When orthorhombic PtSi (+3% biaxial strain in the (100) plane) is calculated with PBEsol, the first-shell Pt bond distance (max.) is 3.002 Å and the lattice strain perpendicular to the (100) planes is -2.457 %.
When SnPtS4 [P2/m] (+0.5% biaxial strain in the (100) plane) is calculated with PBE+D3(BJ), the first-shell Pt bond distance (max.) is 2.409 Å and the lattice strain perpendicular to the (100) planes is -0.764 %.